Computed values

Formula  Symmetry  System  Functional  Remark  Result
Ni2Si  Pnma, No. 62  Al_i  PBEsol on r²SCAN geometries  not checked against measurements; it pushes an atom of Si off its site  solution energy (against bulk Al) 3.06 eV
AlSb  F-43m  Se on Sb's site, with the pure elements as reservoirs  rev-vdW-DF2 with HSE06 band edges  not checked against measurements  formation energy with Fermi level in mid gap -0.49 eV; most stable charge with Fermi level in mid gap 1 e
H penetration into CoSi2(110) (Co/Si termination)  -  the most weakly bound atom of an adsorbed layer of 9.9 H atoms/nm² (8 per cell), with the others left on the surface, from its most stable site up to 2.15 Å deep to that 2.15 to 4.3 Å deep, no tunneling  r²SCAN+rVV10 + harmonic transition-state theory on rescaled rev-vdW-DF2 geometries and vibrations  not checked against measurements  log10 of the rate constant in s⁻¹ (200 °C) 10.6; log10 of the rate constant in s⁻¹ (300 °C) 11.1; log10 of the rate constant in s⁻¹ (400 °C) 11.4
gas-phase reaction Mo(MeCp)(CO)(NO) + SiH3NHSiH3 → MoH(N(SiH3)2)(MeCp)(CO)(NO)  -  second reactant: a molecular model of an imide bridge; surface modeled: silicon nitride  ωB97M-V//ωB97X-D3(BJ)  not checked against measurements; the path may end in a higher isomer of the product  reaction enthalpy at 298 K -90.8 kJ/mol; Gibbs energy of reaction at 100 °C and 1 bar -16.1 kJ/mol; Gibbs energy of reaction at 200 °C and 1 bar 3.8 kJ/mol; Gibbs energy of reaction at 300 °C and 1 bar 23.4 kJ/mol; Gibbs energy of reaction at 400 °C and 1 bar 42.8 kJ/mol
LaAlO3 with an amorphous structure  -  one N2 molecule, at one cell's bottleneck, centred 1.47 Å from the nearest atom of the undisturbed glass, closest contact N to O 2.46 Å  r²SCAN+rVV10  a learned potential made the glass; bonds of the glass change; the gas only turns or shifts at the saddle; one of the path's saddles is unconfirmed, so the barrier may be too low; a lower path may be missing  length of the hop over the barrier 0.6 Å; largest net move of an atom of the glass in the hop over the barrier 2.5 Å; barrier of that single hop from its shallower side (at coarser settings) 0.45 eV; barrier of that single hop from its deeper side (at coarser settings) 1.01 eV
a-InGaZnO4 (cooling rate 3 K/ps)  -  Zn atom (bonded to 5 O; 2.92 Å from the defect) at an O vacancy with one H 2.1 Å away (charge -1; as H on metal; the missing O was bonded to 2 In, 1 Ga and 1 Zn; the metals nearest to the vacant site are In at 1.3 Å, In at 2.1 Å, Ga at 2.3 Å, Zn at 2.7 Å and Ga at 3.4 Å)  DFT-r2SCAN  such values missed their lab check; a learned potential made the glass; metals trap two of the electrons, and in HSE06 such forms are almost never as stable as charge +1  quadrupole coupling C_Q of ⁶⁷Zn -26.2 MHz; field-gradient asymmetry η 0.57
SiMe2(NMe2)2 adsorbed on bare MgO(100)  -  coverage 0.71 per nm², intact  ωB97M-V//r²SCAN+rVV10  not checked against measurements  adsorption energy (negative if bound) -1.08 eV
pristine Ni(111)  -  ordered monolayer of the amine C18H39N (R-NH2 → RNH2*, R = octadecyl), 4.81 molecules per nm², 1 per cell  rev-vdW-DF2  not checked against measurements  reaction energy per molecule (from the uncoated surface and the gas, negative if favourable) -2.25 eV; reaction energy per area (from the uncoated surface and the gas, negative if favourable) -10.8 eV/nm²; work function of the uncoated surface 5.38 eV
monolayer MoS2 with 2.9 Cl per nm² added  -  recoil ejection of Cl from the surface, kick along the outward normal to the Cl atom, which has 1 Cl-Mo bond to the surface and is outermost, 1.40 nm² cell at 0 K  DFT-r2SCAN  -  length of its Cl-Mo bond to the surface (before the kick) 2.33 Å; Bader charge of the kicked Cl (before the kick) -0.45 e; mean Bader charge of the Mo bonded to it (before the kick) 1.59 e
the aqueous cleavage of the Si-N bond of Si(OH)3-NHSi(NH2)3 (a cluster model of silicon nitride) by HF  -  3 further explicit waters, etchant at 1 mol/L, associative path  ωB97M-V/SMD//B3LYP-D4  this method missed its lab check; the change with temperature is unreliable; ωB97M-V's Si-N barriers are far below those from measured etch rates  Gibbs energy barrier at 80 °C (largest rise from the reactants or any minimum reached first) 44.8 kJ/mol; log10 of the Eyring rate per bond in s⁻¹ (80 °C, 1 mol/L of etchant) 6.2
amorphous oxide of In and Zn in the atomic ratio 1:3  -  In atom (bonded to 5 O; 3.82 Å from the defect) at an O vacancy (charge +2; the missing O was bonded to 3 In and 1 Zn; nearest metals In at 2.0 Å, Zn at 2.3 Å, In at 2.4 Å, In at 2.7 Å and In at 3.5 Å)  LAK on r²SCAN geometries  such values missed their lab check, which had only other elements; a learned potential made the glass; includes a lasting rearrangement of the glass  quadrupole coupling C_Q of ¹¹⁵In 283 MHz
amorphous In-Ga oxide (In:Ga = 3:1)  -  O atom (neighbours In at 2.07 Å (which has 6 O), In at 2.10 Å (4 O), In at 2.11 Å (5 O); 2.62 Å from the defect) at an O vacancy holding one H (charge -1; as H on metal; the missing O was bonded to 4 In; nearest metals In at 1.7 Å, In at 2.3 Å, In at 2.4 Å, In at 2.7 Å and In at 3.2 Å)  DFT-r2SCAN  not checked against measurements; a learned potential made the glass; it may ionize in a larger cell; metals trap two of the electrons, and in HSE06 such forms are almost never as stable as charge +1; without the cell's charged background, about 0.2 eV higher per unit of positive charge; with the core hole its sign may differ  initial-state O 1s binding-energy shift (relative to its element's mean in the defect-free film) -0.56 eV; initial-state O 1s binding-energy shift (relative to the same atom without the defect) -0.58 eV
the gas-phase protolysis WO2ClF + HF → WO2F2 + HCl  -  -  PBE0-D3(BJ)//ωB97X-D3(BJ)  the same calculation in ωB97M-V missed its lab check on activation energies  activation enthalpy at 298 K (from separated reactants, singlet path) 27.2 kJ/mol
amorphous oxide of In and Ga in the atomic ratio 1:5  -  O atom (bonded to 1 In and 2 Ga; 2.15 Å from the defect) at an O vacancy (charge 0; the missing O was bonded to 1 In and 2 Ga; nearest metals Ga at 1.3 Å, Ga at 1.4 Å, In at 2.6 Å, Ga at 3.3 Å and In at 3.7 Å)  HSE06 on r²SCAN geometries  such values missed their lab check; a learned potential made the glass  quadrupole coupling C_Q of ¹⁷O 6.09 MHz
Au  Fm-3m  Be on Au's site at the intrinsic stacking fault on (111)  r²SCAN (VASP)  this method missed its lab check; a lower structure may be missing  change in the fault energy per 1% of sites (estimated for a dilute random solution) -1.2 mJ/m²
the reaction HCOOH* → HCO* + OH* on Mo(110) precovered with 1.7 (CH3)3CN per nm²  -  1.75 nm² cell  harmonic transition-state theory on r²SCAN+rVV10//rev-vdW-DF2  the same calculation in rev-vdW-DF2 missed its lab check on clean surfaces' barriers; any barrier to entering the layer is left out  log10 of the reaction probability per collision from the gas (300 °C, if the layer doesn't block it) 0.0
amorphous oxide of Ga and Zn in the atomic ratio 5:1  -  Ga atom (with a share of the trapped electrons; neighbours O at 1.90, 1.95 and 1.96 Å; nearest metal Ga at 2.57 Å; 1.74 Å from the defect) at an O vacancy holding one H (charge -1; as H on metal; the missing O was bonded to 3 Ga; nearest metals Ga at 1.6 Å, Ga at 1.7 Å, Ga at 2.2 Å, Ga at 3.2 Å and Ga at 3.3 Å)  LAK on r²SCAN geometries  such values missed their lab check; a learned potential made the glass; metals trap two of the electrons  quadrupole coupling C_Q of ⁷¹Ga -21.9 MHz; field-gradient asymmetry η 0.31
wurtzite AlN  P63mc  interstitial Co, charge +1, 2 unpaired electrons, no free-carrier scattering, 1e20 defects/cm³, averaged over directions  HSE06 (partly with r²SCAN force constants) + T-matrix and Boltzmann transport  the same calculation in r2SCAN missed its lab check on dopants that give free carriers; the defect's scattering is probably a little low; leaves out scattering by the defect's spin or reorientation  lattice thermal conductivity at 300 K (with only the defect's force-constant change, as if it had no mass) 239 W/(m K)
zinc-blende InP  F-43m  P on In's site next to P on In's site, charge -1, spin 1/2, about C1 symmetry, nucleus: P with 3 In at 2.54 to 2.56 Å and 1 P at 2.70 Å, 2.7 Å from the atom with the most spin  PBEsol on HSE06 geometries  this charge is never the stable one; the isotropic part lacks core polarization; in a test radical the isotropic part was over 25% off the all-electron value  isotropic ³¹P hyperfine coupling a 955 MHz; axial ³¹P hyperfine coupling b (A∥ = a + 2b) 29.5 MHz
the aqueous cleavage of the Si-O bond of SiF3-OSiH3 (a cluster model of SiO2) by F⁻  -  no further explicit waters, etchant at 1 mol/L, associative path  PBE0-D3(BJ)/SMD//B3LYP-D4  this method missed its lab check; rough, as its top isn't a saddle; with so few waters the barrier may be far off  Gibbs energy barrier at 25 °C (largest rise from the reactants or any minimum reached first) 145.3 kJ/mol; log10 of the Eyring rate per bond in s⁻¹ (25 °C, 1 mol/L of etchant) -12.7
amorphous In-Ga-Zn oxide (In:Ga:Zn = 4:1:1)  -  O atom (bonded to 3 In and 1 Zn at 1.98 to 2.37 Å), defect-free, quenched sample 5  DFT-r2SCAN  such values missed their lab check; a learned potential made the glass  quadrupole coupling C_Q of ¹⁷O 1.40 MHz; field-gradient asymmetry η 0.79
a-Ta2O5 (4.7 OH/nm²)  -  N atom (in C8H20N2OTa; bonded to 2 C and Ta) of the adsorbed product of the step O-Ta(NtBu)(NEt2)2* + H2O → O-Ta(NtBu)(NEt2)(OH)* + HNEt2 (earlier: Ta(NtBu)(NEt2)3 binds at O-H and loses NEt2 as HNEt2), coverage 0.79 per nm²  r²SCAN ΔSCF on r²SCAN+rVV10 geometries  its lab check passed, but had no case like this; one small patch, and a learned potential made the glass; the surface is metastable, as it has a lower form; the product may have lower forms  core-level N 1s binding energy (from the vacuum level of the adsorbate-free surface, calibrated to one measured line) 402.90 eV
a-HfO2 on a-Al2O3  -  O atom (bonded to 4 Hf at 2.05 to 2.37 Å; 2.3 Å from the defect's centre; 2.4 Å into the amorphous HfO2 from the interface) at interstitial H (charge -1; 3.5 Å into the amorphous HfO2 from the interface) in a stack  PBEsol ΔSCF on HSE06 geometries  atoms' shifts narrowly missed their lab check; one small model of the interface; includes a wider rearrangement of the stack  core-level O 1s binding-energy shift (relative to the same atom without the defect) 0.14 eV; initial-state part of the O 1s shift (relative to the same atom without the defect) 0.07 eV; final-state (screening) part of the O 1s shift (relative to the same atom without the defect) 0.07 eV
Co  Fm-3m, No. 225  Ti–Ti solute pair (both atoms on Co lattice sites), 108-site supercell, 2.70 Å apart, on lattice sites 2.48 Å apart, sharing 4 host neighbours, parallel moments  DFT-r2SCAN  -  magnetic moment of Ti 0.70 μB